DFT results

With r2SCAN, we obtain for Ti4Pt2Ga5 in P2/m an electric field gradient (EFG) V$_{zz}$ at platinum nuclei of 15.1 ×10²¹ V/m² and an EFG asymmetry parameter η at the Pt site of 0.58.

With r²SCAN with HSE06 band edges, we obtain for a Pt-on-Ba antisite in barium platinum zirconium oxide Ba$_2$PtZrO$_6$ in No. 225 an ε(+/0) − E$_v$ of 0.76 eV.